[r²SCAN+rVV10] methylated amorphous SiO2 (a model of SiOCH), with 2.8 Si-CH3 and 1.4 OH per nm², reaction O-H* + MoO2Br2 → O-MoO2Br* + HBr, 1.45 nm² cell (remark: one patch of a glass that a learned potential made; the slab may have a lower form): d_TS(H–Br) of the bond formed in the reaction = 1.58 angstrom, d_TS(Mo–O) of the bond formed in the reaction = 1.99 angstrom, d_TS(O–H) of the bond cleaved in the reaction = 1.34 angstrom, d_TS(Mo–Br) of the bond cleaved in the reaction = 2.99 angstrom, TS imaginary frequency (lower bound) = 442 1/cm, ΔZPE‡ relative to the separated reactants = -0.12 eV